Ti3Pd4In2 (P-3m1, No. 164), (10-10) surface plane, thickness t = 7.7 Å
functional: r2SCAN+D3(BJ)
theoretical bandgap energy: 0.00 eV

Co3Si, (100) surface slab, ≈8 Å thick, Co → Ni substitution at the outermost Co sites
functional: PBEsol
density of states within about 0.2 eV of the Fermi energy: 1.200 states/eV per atom
degree of spin polarisation around EF: -49.43 %
largest single-site spin moment (m_max): 1.138 μB

HfAuAl (F-43m, No. 216), neutral Al-on-Au antisite, 48-atom simulation cell, with respect to the elemental phases
functional: AM05
remark: doubtful: it includes the strain energy of another functional's geometry
E_f: 2.77 eV

orthorhombic black P, C on a lattice site, substituted fraction x = 1/24
functional: r2SCAN
remark: doubtful: it includes the strain energy of another functional's geometry
substitution energy: 1.76 eV

Ba3Ga5 (P63/mmc, No. 194), neutral Ba vacancy defect (18-fold site), supercell size: 32 atoms
functional: HISS
density of states within about 0.4 eV of the Fermi energy: 0.306 states/eV per atom

Pb2CdSeTe2 (P3m1, No. 156), (11-20) surface plane, thickness t = 10.9 Å
functional: r2SCAN
γ_surf: 0.29 J/m2

Mo2S3Te, 2D slab
functional: r2SCAN
length of lattice vector a: 3.274 Å
unit-cell parameter b: 5.637 Å
thickness between the outermost atoms: 3.478 Å

MgLaSn (I4/mmm), (100) surface, 9.1 Å film
functional: r2SCAN+SOC
γ_surf: 1.07 J/m2

ScTiIrNi (F-43m), Pt substituting for Ni, 1 in 8
functional: PBEsol
density of states within about 0.4 eV of the Fermi energy: 0.883 states/eV per atom

Zr4TiZn5 (P4/mmm), (101) surface, 12.7 Å film
functional: r2SCAN
average distance from each atom to its closest neighbor: 2.795 Å
slab thickness between the outermost nuclei: 12.02 Å
closest atom–atom distance: 2.681 Å

MoPd7Rh (Fmm2, No. 42)
functional: optB88-vdW
density of states within about 0.4 eV of the Fermi energy: 1.003 states/eV per atom

BaCaAl4Se4Te4 (C222, No. 21)
functional: r2SCAN
ΔEf: -1.21 eV atom⁻¹

HfAlC2 (P4/mmm, No. 123), neutral C vacancy defect (next to 4 Al and 2 Hf), 32-atom simulation cell, with respect to the elemental phases
functional: HSE06
remark: doubtful: it includes the strain energy of another functional's geometry
E_f: -4.33 eV

Cs2SrCdCl6 (Fm-3m, No. 225), neutral Sr self-interstitial, 30-atom simulation cell, with respect to the elemental phases
functional: PBEsol
E_f: 1.99 eV

CsHS (I4/m), Cl substituting for S, 1 in 8
functional: r2SCAN
substitution energy: 1.01 eV

MgHf2S4 (C2/m), (001) surface, 11.0 Å film
functional: r2SCAN
theoretical bandgap energy: 0.00 eV